{"formula": "trigonal AlIn2N3", "sg": "P3m1", "case": "uniaxial [0001] strain of -1.5%, laterally clamped", "xc": "WC", "theoretical minimum direct band gap [eV]": 0.382}
{"formula": "tetragonal CuAg3", "sg": "I4/mmm", "xc": "r2SCAN+rVV10", "E_form [eV per atom]": 0.09}